Calculated properties

Calculations on the (120) surface of Ag3In8Ga (space group C2) with DFT (r2SCAN) yield a surface energy of 0.59 J/m2.

With DFT (r2SCAN), we obtain for the rhombohedral CrB3(10-17) surface (space group No. 166) (NM calculation) a surface energy of 2.62 J/m2.

With DFT (r2SCAN), we obtain for the (10-12) surface of MgHf3N4 (space group P63/mmc) a surface energy of 1.99 J/m2.

Calculations on the orthorhombic Co2InP(012) surface (space group No. 59) (NM calculation) with DFT (PBEsol) yield a surface energy of 1.61 J/m2.

Calculations on the hexagonal LiAgCo2O4(10-12) surface (space group No. 194) (NM calculation) with r2SCAN+U yield a surface energy of 1.67 J/m2.

Calculations on the rhombohedral Cs4BeSb2(0001) surface (space group No. 166) with r2SCAN+rVV10 yield a surface energy of 0.17 J/m2.

Calculations on the (110) surface of BaPbNbVO6 (space group F-43m) with DFT (r2SCAN) yield a surface energy of 1.17 J/m2.

Calculations on the (20-23) surface of Sc2WC2N (space group P63/mmc) with DFT (r2SCAN) yield a surface energy of 2.20 J/m2.

With r2SCAN+rVV10, we obtain for the (102) surface of AgBiO2 (space group Aem2) (remark: may be polar) a surface energy of 0.90 J/m2.

Calculations on the trigonal BaSr3Be4Si4(01-14) surface (space group No. 164) with DFT (r2SCAN) yield a surface energy of 0.90 J/m2.

With DFT (r2SCAN), we obtain for the cubic NbNi(211) surface (space group No. 227) (NM calculation) a surface energy of 2.54 J/m2.

Calculations on the monoclinic Ba2Sn3O8(110) surface (space group No. 12) with DFT (r2SCAN) yield a surface energy of 0.86 J/m2.

With DFT (r2SCAN), we obtain for the (021) surface plane of vaterite CaCO3 (Cc model) (remark: may be polar) a surface energy of 0.81 J/m2. In the lab, CaCO3 (R-3c) shows a surface energy of 0.23 J/m² (experimental).

With r2SCAN+rVV10, we obtain for the monoclinic MoTeSe(010) surface (space group No. 6) a surface energy of 1.05 J/m2.

With DFT (r2SCAN), we obtain for the (111) surface of Li2IrAs (space group F-43m) a surface energy of 0.49 J/m2.

With DFT (r2SCAN), we obtain for the (111) surface of MgIn (space group Fd-3m) a surface energy of 0.49 J/m2.

With DFT (r2SCAN), we obtain for the tetragonal ordered GaSb0.75As0.25(102) surface (space group No. 121) a surface energy of 0.58 J/m2.

With DFT (r2SCAN), we obtain for the rhombohedral Sc3InS6(0001) surface (space group No. 146) a surface energy of 0.32 J/m2.

Calculations on the orthorhombic Mo6B5(001) surface (space group No. 38) with DFT (PBEsol) yield a surface energy of 3.06 J/m2.

Calculations on the (01-14) surface of HgGe5Si2SbAs (space group P3m1) with DFT (r2SCAN) (remark: may be polar) yield a surface energy of 0.83 J/m2.

With DFT (r2SCAN), we obtain for the tetragonal Sc2GeSiO2(001) surface (space group No. 115) a surface energy of 1.53 J/m2.

Calculations on the (10-11) surface of Ba3LaAgMn2O9 (space group P321) with DFT (r2SCAN) yield a surface energy of 0.99 J/m2.

Calculations on the rhombohedral Sn3Ta4O13(0001) surface (space group No. 160) with DFT (r2SCAN) yield a surface energy of 0.78 J/m2.

With r2SCAN+rVV10, we obtain for the tetragonal CdBe4Te5(118) surface (space group No. 119) a surface energy of 0.60 J/m2.

With DFT (r2SCAN), we obtain for the trigonal YHfONS(0001) surface (space group No. 156) a surface energy of 1.19 J/m2.

With DFT (r2SCAN), we obtain for the (40-1) surface of Na2BaMo2O8 (space group C2/c) a surface energy of 0.32 J/m2.

With r2SCAN+U, we obtain for the monoclinic La3CuO6(11-1) surface (space group No. 10) (remark: may be polar) a surface energy of 1.04 J/m2.

With DFT (r2SCAN), we obtain for the (111) surface of RuCd2Sb (space group P42/mnm) a surface energy of 0.87 J/m2.

With DFT (r2SCAN), we obtain for the monoclinic ordered Hf0.5Ti0.5O2(120) surface (space group No. 13) a surface energy of 1.37 J/m2.

With r2SCAN+U, we obtain for the orthorhombic CaGeN2(102) surface (space group No. 19) a surface energy of 1.61 J/m2.

Calculations on the orthorhombic TiGe2O6(110) surface (space group No. 58) with DFT (r2SCAN) yield a surface energy of 1.22 J/m2.

Calculations on the tetragonal LiNiRhSb(100) surface (space group No. 129) (NM calculation) with DFT (r2SCAN) yield a surface energy of 1.03 J/m2.